Computed values

Within DFT-HSE06, wz-GaN:Be,Ge with 12.5% Be and 12.5% Ge as percentages of all cation sites (stress-free, one quasi-random Ga36Be6Ge6N48 cell) (remark: the same calculation in r2SCAN+rVV10 missed its lab check) is found to have an ε$_{xx}$^∞ (x ⊥ c) of 5.06 and an electronic dielectric constant along [0001] of 5.23.
wurtzite GaN with Ca on 8.33% of the cation sites and Si on 8.33% of the cation sites ((0001) film at 0% biaxial strain, one quasi-random Ga40Ca4Si4N48 cell) was studied in DFT-r2SCAN (remark: the same calculation in r2SCAN+rVV10 missed its lab check), where its ε$_{xx}$^∞ (x ⊥ c) equals 5.37 and its electronic dielectric constant along [0001] equals 5.52.